[at 0 K, r2SCAN+rVV10] rhombohedral GaAlSe3 (space group No. 160): maximum clamped Pockels coefficient r^S = 10.15 pm/V, max. n³r^S = 177.6 pm/V, n³r^S/ε in the optimum orientation (ε ∥ applied field) = 22.69 pm/V